Computed values

crystal  space group  system  functional  remark  result
W2ReS5Se  -  freestanding sheet  PW91  -  computed band gap 0.0 eV
rhombohedral ordered KCl0.5Br0.5  R-3m, rhombohedral  +1.5% uniaxial strain along [11-20]  PBE  -  computed band gap 4.5 eV
SnSi4C5  P3m1  +1% biaxial strain in the (11-20) plane  MACE-MPA-0+D3(BJ) (machine-learned potential)  -  lowest optical phonon at the zone centre (negative if imaginary) 93.59 cm⁻¹
tetragonal Ca2CdSnCl8  P4mm, tetragonal  -  PBE+D3(BJ)  -  formation energy -1.7 eV/atom
monoclinic In2B3As2Sb3  Cm, monoclinic  -  PET-OMat-S (machine-learned potential)  -  shear modulus (Hill average) 22.29 GPa; Young's modulus (Hill average) 58.46 GPa; Poisson's ratio (Hill average) 0.311; longitudinal speed of sound in a polycrystal 3.661 km/s; transverse speed of sound in a polycrystal 1.916 km/s; elastic Debye temperature 230.3 K
MnCo2Ni  P4/mmm  -  MACE-MPA-0 (machine-learned potential)  -  bulk modulus 171 GPa
tetragonal ordered In0.5Ga0.25Al0.25P  P-42m, tetragonal  -  PBE  -  elastic constant C33 104.1 GPa; elastic constant C44 49.94 GPa; Poisson's ratio (Hill average) 0.263; Vickers hardness (empirical estimate) 5.846 GPa; longitudinal speed of sound in a polycrystal 5.503 km/s; transverse speed of sound in a polycrystal 3.119 km/s
trigonal NbSiC2  P3m1, trigonal  -  WC  doubtful: it includes the strain energy of another functional's geometry  formation energy 0.0 eV/atom
MnZrO3  R-3  +0.8% uniaxial strain along [1-100]  PBEsol  -  volume 12 Å³/atom
monoclinic Ti3MoSi3Ge  Pm, monoclinic  -  r2SCAN  doubtful: it includes the strain energy of another functional's geometry  formation energy -0.6 eV/atom
Fe5Co4Ni  R-3m  +1.5% biaxial strain in the (0001) plane  MACE-MPA-0 (machine-learned potential)  -  energy relative to the unstrained cell 6.899 meV/atom; mean in-plane stress, positive in tension 6.168 GPa
orthorhombic MgZn2O3  Cmc2_1, orthorhombic  -  LDA  -  electron effective mass 0.25 m_e